K2Se(111) (Fm-3m)/K3P(0001) (P63/mmc) interface; r2SCAN+rVV10; work of separation 0.513 J/m²; shortest distance across 3.15 Å; interface dipole 0.199 eV